Simulation summary

Cs₄UO₅ in I4/m, tetragonal / r2SCAN / formation energy: -2.41 eV/atom
LiAgMoO4 in Imma / r2SCAN / density: 5.10 g/cm³ / energy above competing phases: 46 meV/atom / cohesive energy: 4.83 eV/atom
K₂PoF₆ in P3̄1m, trigonal / r2SCAN / density: 3.81 g/cm³ / energy above competing phases: 56 meV/atom / cohesive energy: 3.71 eV/atom
Y2ScMg2Ga in P4/mmm / PBEsol / net magnetic moment: 0.00 μB/atom
TbNi₂Sn in Fm3̄m, cubic / PBEsol, Reuss's bound at 300 K / Reuss bulk modulus at 300 K by PBEsol: 117.7 GPa
A-type yttrium sesquioxide / r2SCAN / net magnetic moment: 0.00 μB/atom
Na₂InPb in Pmmm, orthorhombic / r²SCAN+rVV10 / density: 5.78 g/cm³ / energy above competing phases: 66 meV/atom / cohesive energy: 2.18 eV/atom / states at Fermi level: 0.40 per eV per atom
MgCo2B2 in I4/mmm / r2SCAN / phonon-limited resistivity at 300 K along the best direction in r2SCAN: 8.72 μΩ cm / ratio of the highest to the lowest resistivity by direction in r2SCAN: 2.58 / phonon-limited resistivity at 77 K by Ziman's formula: 0.68 μΩ cm / rise of the phonon-limited resistivity with temperature at 300 K in r2SCAN: 0.472 % per K / Drude lifetime of the electrons at 300 K in r2SCAN: 41.7 fs / plasma energy in r2SCAN: 3.27 eV